{"compound": "zinc cyanamide (ZnCN₂)", "space_group": "I4̄m2", "method": "hybrid DFT (HSE06)", "calculated smallest direct gap [eV]": 4.892}
{"compound": "InGaAl₂P₂Sb₂", "space_group": "P2", "system": "(001)-plane biaxial strain: -1.2%", "method": "hybrid DFT (HSE06)", "calculated smallest direct gap [eV]": 0.991, "energy relative to the unstrained cell [meV/atom]": 2.429, "mean in-plane stress, positive in tension [GPa]": -1.271}